- Si3B4O12 in C2: hybrid DFT (HSE06) calculated least direct gap 7.72 eV
- Sr3Ir2O8 in P-6: DFT (r2SCAN) energy of formation -1.98 eV per atom